- InP (indium phosphide), (110) face, thickness t = 16.9 Å: PET-MAD-S 1.6+D3(BJ) (machine-learned potential) specific surface energy 0.85 J/m^2 [experiment: surface energy 0.86 J/m² ((110) face, fracture surface energy)]